Simulation summary

Crystal, Symmetry, Case, lab value, Functional, Result
Ag2 Fe1 S4 Sn1, I4̄2m, -, -, HSE, max. atomic moment 3.47 μB; μ0M 0.00 T
Te3 Ti1 U1, Cmcm, -, -, GGA-PBE, E_f -0.64 eV per atom
ZrFe4Si2, Pnnm, -, -, r²SCAN, max. atomic moment 2.58 μB; μ0M 1.15 T; magnitude of the spin polarisation of the Fermi-level density of states 4 %; energy of the lowest non-ferromagnetic order relative to the ferromagnetic state 4 meV per magnetic atom
Li2BeCl4, I-42m, -, -, the Bethe-Salpeter equation (on r2SCAN's bands), BSE-calculated electron–hole binding energy of the lowest-lying spin-singlet exciton 1.222 eV; energy of the first bright exciton relative to the lowest singlet exciton 0.000 meV; total oscillator strength of the lowest bright exciton 6.94 per nm³; polarization-maximized oscillator strength of the lowest bright excitonic transition 20.8 per nm³; E(S1) − E(T1) 380.0 meV
F4 Ni1 Rb1, P6̄2m, -, -, r2SCAN+U, crystal density 4.10 g/cm^3
B2 F2 O3 Sr1, Pmn2₁, -, -, HSE, magnetic moment per atom 0.00 μ_B/atom
Sc2NiAs, Fm-3m, -, -, r²SCAN, magnetic moment per atom 0.07 μ_B/atom
RhGe3O8, Cmmm, "double counting: following, kelvin: 600", -, PBEsol+DMFT at 600 K with no U on the anions, "proportion of states on the magnetic ions at the poorer edge of the DMFT band gap, defined as 0 if the gap is absent or set by a broad band 0.0 %"
Na1 Rh1 Se2, P3̄m1, -, -, r²SCAN, E_f -0.85 eV per atom
MgCo6Ge6, P6/mmm, -, -, r²SCAN, E_f -0.08 eV per atom
Pb3Br2F4, I4/mmm, -, -, r²SCAN, magnetic moment per atom 0.00 μ_B/atom
O8 Rb2 Sb1 Sc2 Sm1, P1̄, -, -, r2SCAN+rVV10, K0 67 GPa
antifluorite K₂O, -, -, formation enthalpy -363 kJ/mol (cubic), GGA-PBE, E_f -1.01 eV per atom
MoClF2, I41/amd, transition: Néel, -, "PBE force theorem, mean field", mean-field T_N from force-theorem exchange parameters 408 K
LiV3O4, P-1, -, -, r²SCAN, crystal density 5.02 g/cm^3; atomisation energy per atom 5.78 eV per atom
B2 Mn1 O4, Ama2, -, -, r2SCAN+U, max. atomic moment 4.18 μB; μ0M 0.00 T; energy of the lowest non-ferromagnetic order relative to the ferromagnetic state -7.1 meV per magnetic atom